First-principles data

Crystal	Space group	Case	Method	Remark	Result
AlSb	F-43m	interstitial Ru	r2SCAN+rVV10	-	dNN(Ru–Al) at q = -2 2.40 angstrom
Si(100)-(2×1), with one Cl on each dimer atom	-	etch step (*Si)2(*SiCl)Si• + CH3F(g) → (*Si)2(*SiCl)SiF + CH3(g) (the dangling bond taking F from CH3F), 1.18 nm² cell	r2SCAN+rVV10	its k-points omit Γ, so the gap may be too wide	lowest unoccupied eigenvalue of the reacted slab, referenced to the vacuum level, with no gas-phase products present -4.77 eV
InGaZnO4 in the amorphous phase	-	O atom (bonded to 1 In and 2 Zn; 3.79 Å from the defect) at interstitial H (charge +1; as a hydroxyl; nearest metals In at 2.5 Å, Ga at 2.5 Å, Zn at 2.5 Å, In at 2.5 Å and In at 3.0 Å)	DFT (r2SCAN)	not checked against measurements; a learned potential made the glass; without the cell's charged background, about 0.2 eV higher per unit of positive charge; with the core hole its sign may differ	initial-state O 1s core-level shift (CLS) from the mean O binding energy in the defect-free film -0.46 eV; O 1s binding energy shift in the initial-state approximation, relative to the same atom without the defect 0.30 eV
CSi	P63mc	30° Shockley partial dislocation on the basal plane, 4H polytype, Burgers vector 1/3⟨1-100⟩, line along ⟨11-20⟩, glide plane (0001), core structure: glide set, with its core atoms paired along the line, dipole array with cores 17 Å apart	DFT (r2SCAN)	the same calculation in HSE06 missed its lab check	E_HOMO − E_VBM(bulk) over both dislocation cores, with bulk Eg = 2.61 eV 0.44 eV; lowest unoccupied state above the bulk valence band maximum, over both dislocation cores, for a bulk band gap of 2.61 eV 2.44 eV
hydrolysis of the Si–N bond in the silicon nitride cluster model Si(NH2)3-NHSiH3 by water in aqueous solution	-	associative reaction in pure water with 3 more waters included explicitly	DLPNO-CCSD(T)/CBS//B3LYP-D4 plus ωB97M-V/SMD solvation	this method missed its lab check	Gibbs energy change ΔG for forming the prereaction complex from the separated reactants at 25 °C 15.2 kJ/mol; Gibbs energy of activation Δ‡G for TS1 measured from the isolated reactants (formation of the Si-O bond, 25 °C) 85.9 kJ/mol; G(first intermediate, adduct) − G(separated reactants) at 25 °C -4.2 kJ/mol; Gibbs energy ΔG of transition state 2 (transfer of hydrogen) relative to the infinitely separated reactants at 25 °C 42.5 kJ/mol; G(INT2, adduct) − G(separated reactants) at 25 °C 39.4 kJ/mol; free energy of adduct intermediate IM3 with respect to the isolated reactants at 25 °C 19.9 kJ/mol
bare C54-TiSi2(001)	-	reaction [C4H9O3P]H* + HfCl4 → [C4H9O3P]HfCl3* + HCl at a full inhibitor layer of butylphosphonic acid (bound by BuPO3H2 → PC4H10O3* + H*; 3.8 per nm²), 1.57 nm² cell, gas at 10 Pa	transition-state theory on r2SCAN+rVV10	not checked against measurements; a chelated product may be lower; the slab has a lower form; with estimated vibrations	log10 of the site-normalized net reaction rate in s⁻¹ at 150 °C, with competing channels neglected 4.1; log10 of the site-normalized net reaction rate in s⁻¹ at 250 °C, with competing channels neglected 4.1; log10 of the site-normalized net reaction rate in s⁻¹ at 350 °C, with competing channels neglected 4.0
F⁻-mediated splitting of Ge(OH)3-SnH3 (GeSn model cluster) at its Ge–Sn bond under aqueous conditions	-	microsolvated by 3 extra waters, 1 mol/L etchant, associative route	ωB97M-V/SMD//B3LYP-D4	this method missed its lab check	overall free-energy barrier ΔG‡ (25 °C, largest climb from the reactants or any earlier minimum) 108.1 kJ/mol; common logarithm of the transition-state theory (TST) rate per bond per second in 1 molar etchant at 25 °C -6.1; per-bond log_10(k_TST/L mol⁻¹ s⁻¹) at 25 °C in the dilute limit -6.1
HCl-adsorbed MgO(100) (surface density 8.5 HCl nm⁻², no preadsorbed species)	-	removal of one surface atom as H2O(g), A = 1.41 nm² per surface cell	rev-vdW-DF2//r2SCAN+rVV10	not checked against measurements; a rebuilt layer, which a real surface needn't reach; an upper bound	removal energy of the most easily removed site found, with surface species providing any ligands 2.02 eV
asymmetric 70° (1 -1 0)/(5 -1 -12) GB in C11b-MoSi2	-	-	RPBE	not checked against measurements	excess energy of the grain boundary per unit area 1.58 J/m^2
wurtzite AlN with Gd on 33.3% of the cation sites	-	(0001) film at 0% biaxial strain, one quasi-random Al32Gd16N48 cell, uniform polarization reversal through the layered hexagonal structure	r2SCAN+rVV10	4f levels left out	volume per cation at the transition state 24.75 Å^3; (c/a)_TS 1.521; calculated bandgap energy (at the transition state) 1.87 eV
zincite (OZn)	-	oxygen divacancy (Va_O–Va_O), charge +1, spin 1/2, about C1 symmetry, nucleus: Zn with 3 O at 1.93 Å, 3.3 Å from the atom with the most spin	DD-PBE0 on HSE06 geometries	this charge is never the stable one	⁶⁷Zn quadrupolar coupling constant CQ 45.0 MHz; net spin within the atom's Voronoi cell 0.159 electrons
1.0×10²¹ cm⁻³ Te-doped SiC (polytype 4H, P63mc, C-site dopant fraction 2.08%)	-	periodic array of neutral dopants, site beside 4 Si (hexagonal), at the undoped r2SCAN lattice, site symmetry m, no spin-orbit coupling	HSE06 on r2SCAN geometries	not checked against measurements; another form is close in energy, and other methods may prefer it; the conduction band edge is ill-defined	shift on doping of the fourth-lowest level into which the conduction band edge splits 0.123 eV; spectral weight of the fourth-lowest level into which the conduction band edge splits 13 %